{"compound": "transition state in the aqueous oxidation of the Si-Ge bond of SiH3-GeH3 (a cluster model of SiGe) by H2SO5", "system": "3 further explicit waters, etchant at 1 mol/L, its parts already together, one-step oxidation; at this point: Si-O forms, Ge-O forms, Si-Ge breaks, O-O breaks and 2 H transfers", "method": "ωB97M-V/SMD//B3LYP-D4", "Si-Ge Wiberg bond order (bond to the leaving group)": 0.76, "intrinsic atomic orbital charge on the central Si [e]": 0.64, "intrinsic atomic orbital charge on the leaving Ge [e]": 0.18, "Si-O Wiberg bond order (forming bond)": 0.38}